{"compound": "α-quartz SiO₂(0001), geminal silanol density 9.7 nm⁻², OH-to-Cl conversion 9.7 nm⁻²", "system": "recoil ejection of OSiCl3 from the surface, kick along the outward normal to the group OSiCl3 as a whole, which has 1 O-Si bond to the surface and whose O lies 2.95 Å below the highest atom, 1.44 nm² cell at 0 K", "method": "HSE06 on r2SCAN geometries", "remark": "not checked against measurements", "rigid separation energy of neutral OSiCl₃ from the surface (no atoms relaxed) [eV]": 5.29}
{"compound": "(111)-oriented Si slab terminated with one H per top atom and then given 5.2 I-for-H substitutions per nm²", "system": "recoil ejection of SiI from the surface, kick along the outward normal to the group SiI as a whole, which has 3 Si-Si bonds to the surface and whose Si lies 2.45 Å below the highest atom, 1.15 nm² cell at 0 K", "method": "HSE06 on r2SCAN geometries", "remark": "the same calculation in r2SCAN missed its lab check on differences between elements' cohesive energies", "rigid separation energy of neutral SiI from the surface (no atoms relaxed) [eV]": 6.08}
{"compound": "bare hexagonal La2O3(0001)", "system": "recoil ejection of O from the surface, kick along the outward normal to the O atom, which has 3 O-La bonds to the surface and is outermost, 1.20 nm² cell at 0 K", "method": "r2SCAN+rVV10 on r2SCAN geometries", "remark": "not checked against measurements; may be of another electronic state than r2SCAN's", "rigid dissociation energy for loss of neutral O (no atoms relaxed) [eV]": 9.95}
{"compound": "monolayer of MoS2, then modified (added Cl: 2.9 per nm²)", "system": "recoil ejection of Cl from the surface, kick along the outward normal to the Cl atom, which has 2 Cl-Mo bonds to the surface and lies 4.29 Å below the highest atom, 1.40 nm² cell at 0 K", "method": "PBEsol on r2SCAN geometries", "remark": "not checked against measurements", "rigid dissociation energy for loss of neutral Cl (no atoms relaxed) [eV]": 3.90}
{"compound": "clean (110) face of rutile GeO₂", "system": "recoil ejection of Ge from the surface, kick along the outward normal to the Ge atom, which has 6 Ge-O bonds to the surface and lies 1.09 Å below the highest atom, 1.07 nm² cell at 0 K", "method": "r2SCAN", "remark": "not checked against measurements", "rigid dissociation energy for loss of neutral Ge (no atoms relaxed) [eV]": 15.72}
{"compound": "initially bare cubic TaN(100), then modified (added O: 10.4 per nm²)", "system": "recoil ejection of O from the surface, kick along the outward normal to the O atom, which has 2 O-Ta bonds to the surface and is outermost, 0.77 nm² cell at 0 K", "method": "RPBE on r2SCAN geometries", "remark": "not checked against measurements", "rigid dissociation energy for loss of neutral O (no atoms relaxed) [eV]": 8.25}
{"compound": "fluorinated monoclinic HfO2(001), with 7.6 bridging F per nm², then modified (added HF: 0.9 per nm²)", "system": "recoil ejection of HfF from the surface, kick along the outward normal to the group HfF as a whole, which has 4 Hf-O and 2 Hf-F bonds to the surface and whose Hf lies 1.74 Å below the highest atom, 1.06 nm² cell at 0 K", "method": "HSE06 on r2SCAN geometries", "remark": "not checked against measurements", "rigid separation energy of neutral HfF from the surface (no atoms relaxed) [eV]": 20.85}
{"compound": "initially clean W(110) surface with O at a coverage of 7.1 × 10¹⁴ cm⁻²", "system": "recoil ejection of W from the surface, kick along the outward normal to the W atom, which has 10 W-W and 2 W-O bonds to the surface and lies 1.15 Å below the highest atom, 0.85 nm² cell at 0 K", "method": "r2SCAN", "remark": "this method missed its lab check on differences between elements' cohesive energies; the free atom's calculated spin isn't the real one's", "rigid dissociation energy for loss of neutral W (no atoms relaxed) [eV]": 11.37}
{"compound": "initially clean Mo(110) surface with S at a coverage of 7.2 × 10¹⁴ cm⁻²", "system": "recoil ejection of S from the surface, kick along the outward normal to the S atom, which has 4 S-Mo bonds to the surface and lies 0.01 Å below the highest atom, 0.84 nm² cell at 0 K", "method": "r2SCAN", "remark": "this method missed its lab check on differences between elements' cohesive energies", "rigid dissociation energy for loss of neutral S (no atoms relaxed) [eV]": 5.92}
{"compound": "(100) surface of TiN, initially bare, where 5.6 N per nm² are each replaced by 2 O", "system": "recoil ejection of TiO from the surface, kick along the outward normal to the group TiO as a whole with ligands that it shared with its neighbours, which has 3 Ti-N, 2 Ti-O and 1 O-Ti bonds to the surface and whose Ti lies 1.77 Å below the highest atom, 0.71 nm² cell at 0 K", "method": "r2SCAN", "remark": "not checked against measurements", "rigid separation energy of neutral TiO from the surface (no atoms relaxed) [eV]": 9.21}
{"compound": "surface formed when 6.3 Cl atoms per nm² are added to clean Ge(100) with p(2×2) dimer buckling", "system": "recoil ejection of Cl from the surface, kick along the outward normal to the Cl atom, which has 1 Cl-Ge bond to the surface and is outermost, 1.28 nm² cell at 0 K", "method": "r2SCAN+rVV10 on r2SCAN geometries", "remark": "the same calculation in r2SCAN missed its lab check on differences between elements' cohesive energies", "rigid dissociation energy for loss of neutral Cl (no atoms relaxed) [eV]": 3.63}
{"compound": "clean Co(0001)", "system": "recoil ejection of Co from the surface, kick 25° from the outward normal at a random open azimuth to the Co atom, which has 9 Co-Co bonds to the surface and is outermost, 0.63 nm² cell at 0 K", "method": "PBEsol on r2SCAN geometries", "remark": "the same calculation in r2SCAN missed its lab check on differences between elements' cohesive energies", "rigid dissociation energy for loss of neutral Co (no atoms relaxed) [eV]": 7.31}